triclinic Hg₂Cd₂Te₃S [P1], -3% [001] uniaxial strain by HSE06 -> theoretical band gap 0.7 eV
PuFe2Si2 [I4/mmm] by MACE-MPA-0 (machine-learned potential) (remark: not the ground state) -> E_form -0.5 eV atom⁻¹
trigonal TiZr₂S₄Se₂ [P3m1] by r²SCAN+D3(BJ) (remark: doubtful: the gap is so narrow that the bands may be inverted) -> directionally averaged hole effective mass (harmonic mean) 0.324 m₀
LaPdSb2 [P4/nmm], on the lattice of UPdSb2 by HSE12 -> theoretical band gap 0.0 eV